Computed values

1. bare (0001) face of beta-Si3N4, surface Si atom (bonded to 3 N, and to N of the adsorbate; 0.4 Å below the adsorbate-free surface's top heavy atom) beside intact adsorbed N2, coverage 0.67 per nm²: PBEsol ΔSCF on r2SCAN+rVV10 geometries (remark: its lab check passed, but had no case like this; the surface is metastable, as it has a lower form) Si 2p3/2 core-level binding energy (CLBE, from the surface's pre-adsorption vacuum level, aligned to one measured peak) 107.42 eV, binding energy offset of the silicon 2p3/2 photoemission peak from the substrate's own peak 0.69 eV
2. Si(100)-(2×1), with one Cl on each dimer atom, surface Si atom (bonded to Cl and 2 Si, and to C of the adsorbate; 1.8 Å below the adsorbate-free surface's top heavy atom) beside reacted HCHO (inserted into a surface Si-Si bond), coverage 0.85 per nm²: r2SCAN ΔSCF on r2SCAN+rVV10 geometries (remark: other products may be lower) Si 2p3/2 core-level binding energy (CLBE, from the surface's pre-adsorption vacuum level, aligned to one measured peak) 105.82 eV, binding energy offset of the silicon 2p3/2 photoemission peak from the substrate's own peak 0.90 eV, Si 2p3/2 CLS in the initial-state approximation, relative to the substrate peak 0.43 eV, final-state term of ΔEB(Si 2p3/2) relative to the substrate peak 0.47 eV
3. amorphous SiO2 with 2.1 OSiMe3 and 2.1 OH per nm², surface Si atom (bonded to O and 2 C, and to C of the adsorbate; 1.1 Å below the adsorbate-free surface's top heavy atom) beside reacted 3-hexyne (turned into C7H13 (with CH3 from the slab, on Si)), coverage 0.69 per nm²: PBEsol ΔSCF on r2SCAN+rVV10 geometries (remark: its lab check passed, but had no case like this; one small patch, and a learned potential made the glass; the surface is metastable, as it has a lower form; other products may be lower) Si 2p3/2 core-level binding energy (CLBE, from the surface's pre-adsorption vacuum level, aligned to one measured peak) 105.49 eV, binding energy offset of the silicon 2p3/2 photoemission peak from the substrate's own peak -2.64 eV